DFT results

Task: estimate the r2SCAN + harmonic transition-state theory result for bromine diffusing interstitially in AlNi$_3$ [Pm-3m, no. 221] (via kick-out of Ni by Br, p(HBr) = p(H$_2$) = 1 bar, assuming the dilute limit and no compound formation) (remark: not checked against measurements; run without spin, though r2SCAN would give the crystal moments; the small cell strains the interstitial, raising its energy; the small cell strains the saddle, raising its energy).
Answer: log10 permeability in atoms/(m·s) at 100 °C -79.4, log10 permeability in atoms/(m·s) at 400 °C -36.5 and log10 permeability in atoms/(m·s) at 800 °C -16.6

Q: What does r2SCAN + harmonic transition-state theory give for phosphorus diffusing interstitially in AlMo$_3$ [Pm-3n, no. 223] (p(P2) = 1 bar, dilute-solution approximation, compound formation neglected) (remark: not checked against measurements)?
A: The log10 permeability in atoms/(m·s) at 100 °C is -31.5, the log10 permeability in atoms/(m·s) at 400 °C is -9.6 and the log10 permeability in atoms/(m·s) at 800 °C is 0.6.

Q: What does r2SCAN + harmonic transition-state theory give for carbon diffusing interstitially in NNb [P-6m2, no. 187] (C on the N site with that N atom displaced, fastest direction, in the (001) plane, 1 bar each of CH$_4$ and H$_2$, dilute limit, no compound formation) (remark: not checked against measurements)?
A: The log10 permeability in atoms/(m·s) at 100 °C is -83.9, the log10 permeability in atoms/(m·s) at 400 °C is -34.0 and the log10 permeability in atoms/(m·s) at 800 °C is -10.6.

Q: What does RPBE + harmonic transition-state theory on rescaled r2SCAN geometries and vibrations give for argon diffusing interstitially in CTi [Fm-3m, no. 225] (Ar replacing C at rest, the C atom kicked out, gas reference Ar at 1 bar, dilute, no compounds formed) (remark: not checked against measurements; the lowest interstitial has a host atom off its site, which may take a high barrier to reach; the small cell strains the saddle, raising its energy; a lower path may have been missed)?
A: The log10 permeability in atoms/(m·s) at 100 °C is -174.4, the log10 permeability in atoms/(m·s) at 400 °C is -89.2 and the log10 permeability in atoms/(m·s) at 800 °C is -49.7.

Q: What does RPBE + harmonic transition-state theory on rescaled r2SCAN geometries and vibrations give for nitrogen diffusing interstitially in CoSi [P2$_1$3, no. 198] (NH$_3$/H$_2$ atmosphere at 1 bar per gas, treated as a dilute solid solution with no compound precipitation) (remark: not checked against measurements)?
A: The log10 permeability in atoms/(m·s) at 100 °C is -37.5, the log10 permeability in atoms/(m·s) at 400 °C is -10.4 and the log10 permeability in atoms/(m·s) at 800 °C is 2.4.

Task: estimate the RPBE + harmonic transition-state theory on rescaled r2SCAN geometries and vibrations result for boron diffusing interstitially in N$_3$Nb$_4$ [I4/mmm, no. 139] (B replacing and ejecting N, fastest direction in the (001) plane, under 1 bar B$_2$H$_6$ + 1 bar H$_2$, assuming dilute solution and no compound) (remark: not checked against measurements; a lower path may have been missed; beyond the dilute limit, so only a formal value).
Answer: log10 permeability in atoms/(m·s) at 100 °C -19.2, log10 permeability in atoms/(m·s) at 400 °C 1.8 and log10 permeability in atoms/(m·s) at 800 °C 11.7